With r2SCAN, we obtain for cubic Sc6Nb2C7 (P4332, cubic) a B0 of 157 GPa.

Calculations on trigonal Rb2TlAs2Cl9 (P-3m1, trigonal) with r2SCAN+rVV10 yield a B0 of 21 GPa.

With r2SCAN, we obtain for CaO (P63/mmc) a B0 of 114 GPa. Measurements on CaO (Fm-3m) find a bulk modulus of 112 GPa (300 K, adiabatic).

Calculations on Ni2Th7O12 (P-3m1) with r2SCAN yield a B0 of 179 GPa.

Calculations on triclinic HfMo15C8 (P1, triclinic) with r2SCAN yield a B0 of 298 GPa.

Calculations on BiIn3Te2 (I4/mmm) with r2SCAN+rVV10 yield a B0 of 49 GPa.

Calculations on tetragonal CsPt3In2Ga2 (P4mm, tetragonal) with r2SCAN+rVV10 yield a B0 of 26 GPa.

With r2SCAN, we obtain for orthorhombic Ba2Nb2TeO10 (Pbca, orthorhombic) a B0 of 82 GPa.

Calculations on hexagonal Zr5Sb4 (P63/mcm, hexagonal) with r2SCAN yield a B0 of 113 GPa.

With r2SCAN+rVV10, we obtain for ScIn2W2N4 (R-3m) a B0 of 181 GPa.

Calculations on hexagonal KSc4As2Te3 (P63/mmc, hexagonal) with r2SCAN yield a B0 of 56 GPa.

Calculations on Nb5Rh6Sb6 (Cm) with r2SCAN yield a B0 of 154 GPa.